DFT results

| Compound | Symmetry | System | Theory | Remark | Result |
|---|---|---|---|---|---|
| Cs2Ca2Br5Cl | Amm2 | - | DFT-PBEsol | - | computed bandgap 4.58 eV |
| Ir3Rh | Pm-3m | - | N12 | - | density of states N(E) averaged over approximately EF ± 0.2 eV 1.104 states/eV per atom; directionally averaged bare plasma frequency 9.774 eV; ρ0λ averaged over transport directions 3.777 10⁻¹⁶ Ω m² |
| HfFe5 | F-43m | at 5 GPa | optB88-vdW | - | computed bandgap 0.00 eV |
| InSe3 | P1 | - | rSCAN | doubtful: it includes the strain energy of another functional's geometry | formation energy per atom -0.37 eV per atom |